DFT results

According to r2SCAN+U shifted to the HSE06 gap, V₃CoO₈ (space group P1, no. 1) has a calculated onset above band gap of 0.23 eV, a direct absorption at 589 nm of 0.022 per μm and an efficiency of an ideal solar cell 0.5 μm thick by direct absorption of 14.8 %. According to HSE06 + SOC, n-type carriers in Sr₅Se₄S (space group I4/mmm, no. 139) has a Seebeck coefficient at 300 K (doping 1e+21 per cm³) of -29 μV/K.